r²SCAN+rVV10 run on P42/nmc ZrO2(101)/Fm-3m Al(111) (remark: it rests on a soft mode; an idealized interface; this method failed its lab check) finished: inverse interface capacitance with relaxed ions = -0.4 m²/F, added equivalent oxide thickness with relaxed ions = -0.1 Å
r²SCAN with HSE06 band edges run on PdCu/AlN(0001) (remark: this method failed its lab check) finished: electron barrier = 2.29 eV, hole barrier = 3.32 eV
r²SCAN+rVV10 with HSE06 band edges run on Pnma GeS(100)/P63mc CdS(11-20) interface finished: valence offset (film less substrate) = 1.08 eV, conduction offset (film less substrate) = 0.58 eV
a dielectric-dependent hybrid with spin–orbit coupling run on interface of β-Ga2O3 with β-Al1.25Ga0.75O3, (−201) orientation, at the in-plane lattice constant of β-Al0.25Ga1.75O3 finished: electron barrier from the first layer into the second = 1.054 eV, calculated first layer's gap = 5.118 eV, calculated second layer's gap = 6.442 eV
HSE06 with spin–orbit coupling run on interface of Al0.9375Ga0.0625As0.5P0.5 with Al0.125Ga0.875As0.625P0.375, (001) orientation, at the in-plane lattice constant of GaAs finished: electron barrier from the first layer into the second = 0.345 eV, hole barrier from the first layer into the second = -0.529 eV, calculated first layer's gap = 1.918 eV, calculated second layer's gap = 1.734 eV
DFT-r2SCAN run on Pt2Ga3/Si(111) finished: interface energy = 0.60 J/m²
DFT-r2SCAN run on a-Al2O3 covered by Co3In (remark: a learned potential made the glass; this method failed a lab check: effective work function on HfO₂) finished: effective work function = 4.150 eV
r²SCAN+rVV10 run on P42/mmc PtS(112)/I4122 CdAs2(100) finished: work of separation = 1.51 J/m², shortest distance across = 2.41 Å, interface dipole = 1.44 eV
r²SCAN+rVV10 with HSE06 band edges run on Fd-3m Si(100)/I4/mcm RbN3(001) interface finished: valence offset (film less substrate) = 1.82 eV, conduction offset (film less substrate) = -2.62 eV
dielectric-dependent PBE0 run on Si covered by a-Ti0.8Ho0.2O1.9 (remark: a learned potential made the glass; this method failed its lab check; 4f levels left out) finished: calculated insulator gap = 4.789 eV
r²SCAN+rVV10 run on P4132 Mo3Al2C(100) on Fm-3m TiN(100) finished: work of separation = 3.11 J/m², shortest distance across = 2.00 Å, contact potential = 1.39 eV
r²SCAN+rVV10 with HSE06 band edges run on I-42d MgSiAs2(110)/Pnma Nd2S3(100) interface (remark: 4f levels left out) finished: valence offset (film less substrate) = 1.15 eV, conduction offset (film less substrate) = 1.48 eV